Computed values

La2HfRh4Ge3 in P-4m2, neutral germanium vacancy (4-fold site), 30-atom supercell by r2SCAN -> average outward relaxation of the first-neighbor shell around the defect -0.081 Å, maximum host-atom displacement 0.095 Å
Sr2CuO2Cl in R-3m, neutral chlorine vacancy, 24-atom supercell by r2SCAN -> average outward relaxation of the first-neighbor shell around the defect -0.002 Å, maximum host-atom displacement 0.005 Å
In7AlPAs7 in Pmm2, neutral antisite phosphorus on the indium sublattice (site 4 of 7), 32-atom supercell by PBEsol -> average outward relaxation of the first-neighbor shell around the defect -0.136 Å, maximum host-atom displacement 0.155 Å
ZrIBr2 in Amm2, neutral bromine vacancy (site 1 of 3), 32-atom supercell by r2SCAN+D3(BJ) -> average outward relaxation of the first-neighbor shell around the defect 0.245 Å, maximum host-atom displacement 0.248 Å
Sc2HfPt9 in P4/mmm, neutral scandium vacancy, 24-atom supercell by r2SCAN -> average outward relaxation of the first-neighbor shell around the defect -0.041 Å, maximum host-atom displacement 0.112 Å
Hf6C5 in R-3m, neutral carbon vacancy (5-fold site), 33-atom supercell by r2SCAN -> average outward relaxation of the first-neighbor shell around the defect -0.103 Å, maximum host-atom displacement 0.291 Å
LaNb2Al4 in I4/mmm, neutral lanthanum vacancy, 28-atom supercell by r2SCAN -> average outward relaxation of the first-neighbor shell around the defect -0.128 Å, maximum host-atom displacement 0.376 Å
MgZn5S5Te in P3m1, neutral S vacancy (site 1 of 5), 48-atom cell by r2SCAN -> average outward relaxation of the first-neighbor shell around the defect -0.266 Å, maximum host-atom displacement 0.517 Å